Simulation summary

| formula | symmetry | system | method | result |
|---|---|---|---|---|
| Cu3SrO4 | No. 65 | - | r2SCAN+U | bulk modulus 99 GPa |
| Zn3CdTe4 | No. 121 | temperature: 300, mass of: Cd, mass: 200.6 | Boltzmann equation in r2SCAN, with Cd's mass set to 200.6 | share of the lattice thermal conductivity that is tunnelling between modes at 300 K by the Boltzmann equation in r2SCAN, with one element's mass changed 1.57 %; share of the heat-carrying phonons' scattering that is by four-phonon collisions at 300 K by the Boltzmann equation in r2SCAN, with one element's mass changed 15.4 %; free path beyond which half of the heat is carried at 300 K by the Boltzmann equation in r2SCAN, with one element's mass changed 166.0 nm; lattice thermal conductivity along a at 300 K by the Boltzmann equation in r2SCAN, with one element's mass changed 5.39 W/(m K); lattice thermal conductivity along b at 300 K by the Boltzmann equation in r2SCAN, with one element's mass changed 5.39 W/(m K); lattice thermal conductivity along c at 300 K by the Boltzmann equation in r2SCAN, with one element's mass changed 4.94 W/(m K) |
| Pb3Sr9N2 | No. 164 | - | r2SCAN | largest atomic moment 0.02 μB; magnetisation 0.02 T; size of the spin polarisation at Fermi level 20 % |
| Sr3CaGe8 | R32 | (01-12) surface | r2SCAN | work function 4.20 eV |
| Zn4Pt2Ca | No. 136 | - | r2SCAN | bulk modulus 104 GPa |
| K2NaInSb2 | Cmce | - | r2SCAN+rVV10 with independent particles and HSE06's gap, where absorption reaches 1 per μm | photon energy at which absorption reaches 1 per μm 1.40 eV |
| Y3Gd5O12(011) surface | No. 24 | - | r2SCAN | surface energy 1.27 J/m2 |
| delafossite InCuO2 | No. 166 | - | r2SCAN | lattice thermal conductivity in its best direction at 300 K by the Boltzmann equation in r2SCAN 37.31 W/(m K) |